Calculated properties

Within TASK on r²SCAN geometries, the intrinsic stacking fault on (111) in CdTe in F-43m (under 3% compressive strain along the plane's normal, counting the work against that constant stress, repeated every 51 Å) (remark: not checked against measurements; a shift away from the gap comes only from the repetition) is found to have a calculated band gap reduction of -0.017 eV, a valence band maximum relative to that of the perfect crystal of -0.006 eV and a ΔEc relative to the perfect crystal (positive = higher in energy) of 0.010 eV.